Calculated properties

the reaction Ru(Me-amd)* + H* → Ru* + HMe-amd* on Ru(10-11) (HMe-amd: N,N'-dimethylacetamidine, Me-amd: N,N'-dimethylacetamidinate) was studied in rev-vdW-DF2 (remark: the saddle is only one stage's, and another may be higher; DFT didn't follow the whole path), where its Ru-N separation at the saddle point for the dissociating bond equals 2.08 Å, its transition-state N–H distance for the bond being formed equals 1.36 Å, its TS imaginary mode frequency with a frozen slab (absolute value) equals 1215 cm^-1, its Q_ads^TS (Bader, net) equals -0.38 e and its ZPE correction to the forward barrier equals -0.02 eV.